Crystal  Symmetry  Case  Method  Remark  Result
Ni2PtCuAl2  P-4m2, #115  -  r2SCAN meta-GGA  -  volume 15.1 Å³ per atom
MgI2  -  atomically thin sheet, +0.8% in-plane uniaxial strain perpendicular to the shortest lattice vector  MACE-MPA-0 (machine-learned potential)  without LO-TO splitting  top optical phonon 295 cm⁻¹
MgZn4CoO6  P3m1, #156  -  RPBE  not the ground state  density of states within about 0.4 eV of the Fermi level 0.124 states/eV per atom; spin polarisation near the Fermi level -88.41 %; largest spin moment on one atom 2.598 μB
PbBi2S2Te2  I-4m2, #119  -  PET-MAD-S 1.6 (machine-learned potential)  -  energy of formation -0.21 eV per atom
SrSnCO  P3m1  -  MACE-MPA-0 (machine-learned potential)  -  volume 19.3 Å³ per atom
TiNbGe2  Cmmm  at 10 GPa  r2SCAN meta-GGA  -  lattice constant a 3.586 Å; lattice constant b 4.587 Å; lattice constant c 7.483 Å; density 7.718 g/cm³; mean distance to the nearest neighbour 2.570 Å; shortest distance from Ti to its first shell of neighbours 2.549 Å
PdS2  Pbca, #61  +1% (001) biaxial strain  PBE+D3(BJ)  -  longest distance from Pd to its first shell of neighbours 2.360 Å; strain normal to the (001) plane -2.824 %
InBNSb  P3m1, #156  same cell size and shape as InBNAs  HSE06 hybrid DFT  -  calculated band gap 0.00 eV